{"formula": "cubic Y2O3", "sg": "Ia-3", "case": "In on Y's site, on the 8a site with 6 O neighbours at a mean 2.28 Å", "xc": "G0W0 from r2SCAN + r2SCAN relaxation energies", "remark": "the host's gap may be too narrow; not converged with the cell's size; not checked against measurements", "(2-/0) CTL above the VBM [eV]": 5.13}
{"formula": "tetragonal BaTiO3", "sg": "P4mm", "case": "Mo on Ba's site", "xc": "HSE", "remark": "the perfect host is probably unstable at 0 K; less sure for a partly filled d or f shell; the host's gap is unsure", "(3+/4+) CTL above the VBM [eV]": 1.76, "(3+/4+) CTL below the CBM [eV]": 1.61, "(2+/3+) CTL above the VBM [eV]": 2.11, "(2+/3+) CTL below the CBM [eV]": 1.26}
{"formula": "Zr substituting for Mo adjacent to V_S in free-standing monolayer 2H-MoS2", "xc": "r2SCAN+rVV10+SOC", "remark": "such values missed their lab check", "(0/+) CTL above the VBM [eV]": -0.25, "(0/+) CTL below the CBM [eV]": 1.98, "Fermi-level position of the +1/0 charge-state transition, with the vacuum level as zero [eV]": -6.38, "(-/0) CTL above the VBM [eV]": 0.70, "(-/0) CTL below the CBM [eV]": 1.03, "Fermi-level position of the 0/-1 charge-state transition, with the vacuum level as zero [eV]": -5.42}
{"formula": "monoclinic hafnium oxide", "sg": "P21/c", "case": "Ta interstitial (Ta_i), N↑ − N↓ equivalent to 1 μB at q = +2 and 0 μB at q = +1", "xc": "DD-r2SCAN", "(+/2+) CTL above the VBM [eV]": 4.69, "(+/2+) CTL below the CBM [eV]": 1.89}
{"formula": "gallium antimonide (GaSb)", "case": "Ru substitutional on Ga (RuGa)", "xc": "DD-RSH-CAM", "remark": "an unsure finite-size correction; spin-orbit coupling matters here, and is left out; less sure for a partly filled d or f shell; a charge may not be stable; not converged with the cell's size", "(-/0) CTL above the VBM [eV]": 0.78, "(-/0) CTL below the CBM [eV]": 0.24, "(2-/-) CTL above the VBM [eV]": 0.90, "(2-/-) CTL below the CBM [eV]": 0.11}
{"formula": "Pd on W's site in free-standing monolayer 2H-WS2", "xc": "r2SCAN+rVV10", "remark": "such values missed their lab check", "(0/+) CTL above the VBM [eV]": 0.32, "(0/+) CTL below the CBM [eV]": 1.66, "Fermi-level position of the +1/0 charge-state transition, with the vacuum level as zero [eV]": -5.64, "(-/0) CTL above the VBM [eV]": 1.43, "(-/0) CTL below the CBM [eV]": 0.54, "Fermi-level position of the 0/-1 charge-state transition, with the vacuum level as zero [eV]": -4.52}
{"formula": "4H-silicon carbide", "case": "F substitutional on C (FC), substitutional site 2b, coordination number 4 with Si ligands, mean bond length at the site 1.88 Å", "xc": "G0W0 from r2SCAN + r2SCAN relaxation energies", "remark": "an unsure finite-size correction; a charge may not be stable; the host's gap may be too narrow; not converged with the cell's size; not checked against measurements", "(2+/3+) CTL above the VBM [eV]": 1.35}
{"formula": "aluminum arsenide (AlAs)", "case": "B substitutional on As (BAs)", "xc": "DD-RSH-CAM", "(-/0) CTL above the VBM [eV]": 0.47, "(-/0) CTL below the CBM [eV]": 1.77, "(2-/-) CTL above the VBM [eV]": 0.92, "(2-/-) CTL below the CBM [eV]": 1.32}